Q: What does r²SCAN give for tetragonal Li2CaSiO4 (I-42m, No. 121)?
A: The electron–LO-phonon coupling constant αe is 2.36, the polaron binding energy E_pol (electron) is 176 meV, the electron-polaron mass m_pol is 0.82 m₀, the Fröhlich coupling constant α for holes is 5.30, the hole polaron binding energy is 416 meV and the polaron effective mass mp* (holes) is 12 m₀.

Q: What does r2SCAN+rVV10 give for orthorhombic ordered CaSe0.8S0.2 (Immm, No. 71) (for T = 300 K)?
A: The median free path ℓ of the phonons that carry heat is 45 nm, the median group velocity of heat-carrying phonons is 2.7 km/s and the median lifetime of heat-carrying phonons is 17 ps.

In the lab, TeO2 (P41212) shows a formation enthalpy of -77.1 kcal/mol (298 K).
Q: What does r2SCAN+rVV10 give for monoclinic TeO2 (C2/c, No. 15)?
A: The ΔEf is -1.11 eV atom⁻¹.

Q: What does HSE06+SOC give for conduction-band electrons in rhombohedral MoS2?
A: The thermoelectric power at 300 K and a carrier density of 1e+18 cm⁻³ is -601 μV K⁻¹, the thermoelectric power at 300 K and a carrier density of 1e+19 cm⁻³ is -403 μV K⁻¹, the thermoelectric power at 300 K and a carrier density of 1e+20 cm⁻³ is -212 μV K⁻¹ and the thermoelectric power at 300 K and a carrier density of 1e+21 cm⁻³ is -70 μV K⁻¹.

Q: What does r2SCAN+SOC give for tetragonal Ag3SbO4 (P4122, No. 91) (remark: The undoped crystal's own electrons and holes change the coefficient by 10 μV/K or more up to 10¹⁹ per cm³ at 300 K, up to 10²⁰ at 600 K and up to 10²¹ at 900 K, and the second set's often at heavier doping and lower temperature too. Those values, of which some even have their sign reversed, hang on the gap, and on giving electrons and holes the same relaxation time. r2SCAN usually makes a gap too narrow. HSE06 gives these bands a gap of 1.04 eV)?
A: The intrinsic electrical conductivity divided by the relaxation time at 300 K is 0.031 ×10¹⁸ per Ω m s, the intrinsic electrical conductivity divided by the relaxation time at 600 K is 0.80 ×10¹⁸ per Ω m s and the intrinsic electrical conductivity divided by the relaxation time at 900 K is 2.8 ×10¹⁸ per Ω m s.

Task: estimate the HSE06+SOC result for hole-type charge carriers in hexagonal SnTa3S6 (P63/mcm, No. 193).
Answer: thermoelectric power at 900 K and a carrier density of 1e+18 cm⁻³ 28 μV K⁻¹, thermoelectric power at 900 K and a carrier density of 1e+19 cm⁻³ 28 μV K⁻¹, thermoelectric power at 900 K and a carrier density of 1e+20 cm⁻³ 27 μV K⁻¹ and thermoelectric power at 900 K and a carrier density of 1e+21 cm⁻³ 21 μV K⁻¹

Q: What does r²SCAN give for LaAu5S4 (P-1) (remark: without LO-TO splitting)?
A: The highest optical phonon frequency at Γ is 358 cm-1.

Task: estimate the r2SCAN+U and HSE06 result for spinel ZnCr2O4.
Answer: band center of the strongest IR absorption 489 cm-1, IR intensity of the most intense mode 3195 km/mol, combined IR intensity of all vibrational modes 4425 km/mol and maximum polar-mode LO frequency ωLO 716 cm-1

Task: estimate the r2SCAN+U result for orthorhombic Mg3FeSi2O8 (Pmc21, No. 26).
Answer: r.m.s. amplitude of vibration of magnesium parallel to the a axis at 298 K 0.071 Å, rms vibrational amplitude of Mg in the b direction at 298 K 0.070 Å, rms displacement of Mg along c at 298 K 0.079 Å, r.m.s. amplitude of vibration of iron parallel to the a axis at 298 K 0.071 Å, rms vibrational amplitude of Fe in the b direction at 298 K 0.074 Å and rms displacement of Fe along c at 298 K 0.067 Å

Q: What does r2SCAN+rVV10 give for monoclinic BaAg2SnSe2S2 (C2, No. 5)?
A: The cV(298 K) is 0.274 kJ/(kg K).

Task: estimate the r²SCAN result for orthorhombic Sr2CaAlO4F (Fmmm, No. 69).
Answer: cV(298 K) 0.558 kJ/(kg K)

Task: estimate the r2SCAN+U result for monoclinic Mn6OF11 (C2, No. 5).
Answer: arithmetic mean of the phonon frequencies 246 cm-1, Debye temperature from the first moment of the phonon density of states 471 K, width of the largest phonon bandgap 30 cm-1, zero-point energy (ZPE) 45.7 meV per atom and cV(298 K) 0.708 kJ/(kg K)

Q: What does r2SCAN+rVV10 give for CrPSeS3 (C2/m) (at 300 K)?
A: The lattice thermal conductivity (kL) is 8.8 W m⁻¹ K⁻¹, the kL (no isotope scattering) is 8.9 W m⁻¹ K⁻¹, the lattice thermal conductivity at a crystallite size of 100 nm is 4.7 W m⁻¹ K⁻¹, the lattice thermal diffusivity is 5.1 mm²/s, the CV per unit volume is 1.71 MJ/(m³ K) and the heat-capacity-weighted anharmonic linewidth (% of frequency) is 0.59.

Task: estimate the r²SCAN result for hexagonal Al2(HPO3)3 (P63/m, No. 176).
Answer: mean phonon frequency ⟨ω⟩ for Al atoms 418 cm-1, mean phonon frequency ⟨ω⟩ for H atoms 1471 cm-1, mean phonon frequency ⟨ω⟩ for P atoms 610 cm-1 and mean phonon frequency ⟨ω⟩ for O atoms 533 cm-1

Q: What does r2SCAN+U give for tetragonal Sr2MnTeO6 (I4/m, No. 87)?
A: The E_hull is 0.0 meV per atom, the ρ is 5.79 g cm⁻³ and the formation enthalpy with spin-orbit coupling is -2.409 eV atom⁻¹.

Q: What does r²SCAN give for orthorhombic La2CuTiS5 (Cmc21, No. 36) (for T = 300 K)?
A: The frequency at 50% cumulative lattice thermal conductivity for 100 nm grains is 56 cm-1 and the frequency at 90% cumulative lattice thermal conductivity for 100 nm grains is 132 cm-1.

Task: estimate the PBEsol result for monoclinic SrRh2As2 (P21/c, No. 14).
Answer: high-energy cut-off of the phonon spectrum 34 meV

Task: estimate the r2SCAN+SOC result for conduction-band electrons in monoclinic USb2O6 (C2/m, No. 12) (remark: The undoped crystal's own electrons and holes change the coefficient by 10 μV/K or more up to 10¹⁹ per cm³ at 900 K, and the second set's often at heavier doping and lower temperature too. Those values, of which some even have their sign reversed, hang on the gap, and on giving electrons and holes the same relaxation time. r2SCAN usually makes a gap too narrow. HSE06 gives these bands a gap of 2.43 eV; The electrons are so heavy that they may hop rather than move in bands, which the calculation assumes).
Answer: thermoelectric power at 600 K and a carrier density of 1e+18 cm⁻³ -829 μV K⁻¹, thermoelectric power at 600 K and a carrier density of 1e+19 cm⁻³ -633 μV K⁻¹, thermoelectric power at 600 K and a carrier density of 1e+20 cm⁻³ -434 μV K⁻¹ and thermoelectric power at 600 K and a carrier density of 1e+21 cm⁻³ -232 μV K⁻¹

Task: estimate the r²SCAN result for orthorhombic CaAlPO (Pmc21, No. 26) (remark: signs depend on the cell's orientation).
Answer: r33 1.29 pm/V, r23 0.62 pm/V, r13 0.42 pm/V, r42 0.17 pm/V and r51 0.07 pm/V

Q: What does r²SCAN give for half-Heusler ZrPtSn?
A: The frequency of the strongest Raman-active phonon is 191 cm-1, the percentage of the total Raman spectral area in the strongest line is 97, the scattering efficiency of the strongest Raman-active phonon is 6600 ×10⁻⁹ per cm per sr, the Raman efficiency summed over all modes is 6800 ×10⁻⁹ per cm per sr and the average electronic dielectric constant is 15.59.

Task: estimate the r²SCAN result for LaGeBO5 stillwellite (P31, No. 144).
Answer: spontaneous polarization Ps 4.5 μC/cm², ferroelectric switching barrier (upper bound) 3.9 meV per atom, polar double-well depth (upper bound) 3.9 meV per atom, upper limit of the intrinsic coercive field 19.8 MV/cm and energy of the nonpolar reference structure relative to the polar phase 3.9 meV per atom

Task: estimate the r²SCAN result for triclinic Sr3P4O13 (P-1, No. 2).
Answer: maximum polar-mode LO frequency ωLO 1280 cm-1

Task: estimate the r2SCAN+U result for spiroffite (Mn2Te3O8).
Answer: phonon free energy Fph(50 K) 60 meV per atom, phonon free energy Fph(100 K) 57 meV per atom, phonon free energy Fph(200 K) 45 meV per atom, phonon free energy Fph(298 K) 25 meV per atom, phonon free energy Fph(600 K) -74 meV per atom and phonon free energy Fph(1000 K) -262 meV per atom

Task: estimate the r²SCAN result for orthorhombic TiNbP (Pnma, No. 62).
Answer: resistivity at 300 K with current parallel to a 36 micro-ohm cm, ρ (I ∥ b) at 300 K 40 micro-ohm cm and ρ (I ∥ c) at 300 K 31 micro-ohm cm